r²SCAN+rVV10 run on CaGaGeH (P3m1) finished: shear modulus = 46 GPa, Young's modulus = 110 GPa
r²SCAN run on intermetallic Li₄Ca₃ (I4/mmm) finished: resistivity at 300 K of a square wire 8 nm wide in r2SCAN, with any correction for spin-orbit coupling = 21.0 μΩ cm, Drude lifetime of the electrons at 300 K in r2SCAN, with any correction for spin-orbit coupling = 24.0 fs, phonon-limited resistivity at 77 K by Ziman's formula in r2SCAN, with any correction for spin-orbit coupling = 1.13 μΩ cm, plasma energy in r2SCAN, with any correction for spin-orbit coupling = 5.00 eV, rise of the phonon-limited resistivity with temperature at 300 K in r2SCAN, with any correction for spin-orbit coupling = 0.373 % per K, ratio of the highest to the lowest resistivity by direction = 1.03
r²SCAN+rVV10 run on CaFe2O4-type strontium indium oxide finished: formation energy = -2.3 eV per atom
HSE06, on the structure from r²SCAN run on gadolinium indate (P6₃cm) finished: electronic permittivity = 3.90
r²SCAN run on intermetallic MnAu₂(110) surface (I4/mmm) finished: work function = 4.6 eV
HSE06 run on GaHgSbTe (R3m) finished: calculated least direct gap = 0.23 eV, calculated band gap with spin-orbit coupling = 0.00 eV
r²SCAN run on SrCa(O2)2 (P4/mmm) finished: density = 4.09 g/cm³, energy above competing phases = 77 meV/atom
r²SCAN run on Zr₃ZnO (zirconium zinc oxide) (Cmcm) finished: shear modulus = 81 GPa, Young's modulus = 205 GPa
r²SCAN+rVV10 run on La3As2Se (Immm) finished: shear modulus = 43 GPa, Young's modulus = 109 GPa
r²SCAN run on Ca₂Ga₂O₅ (calcium gallium oxide) (Pbca) finished: formation energy = -2.6 eV per atom
Boltzmann equation in r²SCAN run on Li₅TaO₅ (lithium tantalum oxide) (C2/m) finished: share of the lattice thermal conductivity that is tunnelling between modes at 300 K by the Boltzmann equation in r2SCAN = 12.62 %, ratio of the lattice thermal conductivity in r2SCAN at 300 K in the best direction to that in the worst = 2.14, lattice thermal conductivity in r2SCAN at 300 K in the worst direction = 3.66 W/(m K), mean width of the phonons, as a share of their frequency, in r2SCAN at 300 K = 4.7 %, mean lattice thermal conductivity at 300 K by the Boltzmann equation in r2SCAN = 5.11 W/(m K)
r²SCAN+rVV10 run on HfCd (P4/nmm) finished: density = 11.55 g/cm³, energy above competing phases = -12 meV/atom, cohesive energy = 4.13 eV/atom, states at Fermi level = 0.51 per eV per atom
r²SCAN+rVV10 run on Ge₄TeSe₃ (R3m) finished: density = 5.56 g/cm³, energy above competing phases = 65 meV/atom, cohesive energy = 3.49 eV/atom
r²SCAN run on HoRh₆Ge₄ (holmium rhodium germanide) (P6̄m2) finished: width of the hyperbolic range of photon energy = 0.00 eV, chroma C* = 3, lightness L* = 76, redness a* = 3, yellowness b* = 0.0, least plasma energy over polarisations = 2.97 eV
the Bethe-Salpeter equation for an X-ray absorption spectrum (on r²SCAN's bands) run on Cs2Sr(CO3)2 (R-3m) finished: cross-section at the first peak of the C K edge by the Bethe-Salpeter equation = 8.70 Mb
HSE06+D3 run on LiCd₂InTe₄ (lithium cadmium indium telluride) (I4̄2m) finished: volume = 32 Å³ per atom
r²SCAN run on Sc₃RuC₄ (scandium ruthenium carbide) (Immm), (101) facet finished: surface energy = 2.1 J/m²
r²SCAN run on intermetallic Pr₂Ni (C2/m) finished: volume = 28 Å³ per atom
r²SCAN+rVV10 run on monoclinic Cu2GeS3 (Cc), (110) surface finished: surface energy = 0.6 J/m²
r²SCAN's bands fitted to HSE06's (with spin-orbit coupling) run on Bi₂MgTe₄ (bismuth magnesium telluride) (R3̄m) finished: band gap of the bands used, in HSE06 with spin-orbit coupling = 0.23 eV
r²SCAN run on HfTi₃C₄ (hafnium titanium carbide) (R3̄m) finished: density = 7.15 g/cm³, energy above competing phases = 38 meV/atom, cohesive energy = 7.33 eV/atom, states at Fermi level = 0.13 per eV per atom
r²SCAN run on Sr₃Ga₃N₅ (strontium gallium nitride) (P1̄) finished: lattice thermal conductivity in r2SCAN at 300 K in the best direction = 4.33 W/(m K)
optB86b-vdW run on lithium antimony hexafluoride (R3̄) finished: formation energy = -2.6 eV per atom
r²SCAN+DMFT at 600 K with a fixed double counting run on intermetallic HfFeAl (Amm2) finished: resistivity's change with a tenth of the assumed scattering rate = 19 %, paramagnet's electronic thermal conductivity at 600 K by DMFT = 11.5 W/(m K)
r²SCAN+rVV10 run on Y₄O₄S₃ (Amm2) finished: calculated band gap = 2.4 eV
r²SCAN+rVV10 run on Y6Se2S3 (R-3m) finished: shear modulus = 42 GPa, Young's modulus = 107 GPa
HSE06 run on Mg₂ZnTe₃ (magnesium zinc telluride) (Cmc2₁) finished: net magnetic moment = 0.0 μB per atom
r²SCAN run on copper(I) tetracyanoborate (P4̄3m) finished: shear modulus = 7 GPa, Young's modulus = 21 GPa
r²SCAN run on intermetallic Zr₂PtAl₃ (P6₃/mmc) finished: density = 7.39 g/cm³, energy above competing phases = -20 meV/atom, cohesive energy = 5.53 eV/atom, states at Fermi level = 0.56 per eV per atom
r²SCANh run on SnHg₂SiAs₄ (I4̄) finished: density = 6.77 g/cm³, energy above competing phases = 17 meV/atom
GGA-PBEsol run on HgCd₄Te₅ (mercury cadmium telluride) (R3m), temperature: 300 finished: lattice thermal conductivity in its best direction at 300 K by the Boltzmann equation in PBEsol = 2.71 W/(m K), mean lattice thermal conductivity with one isotope of each element at 300 K by the Boltzmann equation in PBEsol = 2.47 W/(m K), share of the heat-carrying phonons' scattering that is by four-phonon collisions at 300 K by the Boltzmann equation in PBEsol = 36.2 %, free path beyond which half of the heat is carried at 300 K by the Boltzmann equation in PBEsol = 90.6 nm, lattice thermal conductivity along a at 300 K by the Boltzmann equation in PBEsol = 2.71 W/(m K), lattice thermal conductivity along b at 300 K by the Boltzmann equation in PBEsol = 2.71 W/(m K)
r²SCAN run on Bi₆ZrO₁₂ (bismuth zirconium oxide) (R3̄) (remark: the magnetic order is undecided) finished: net magnetic moment = 0.1 μB per atom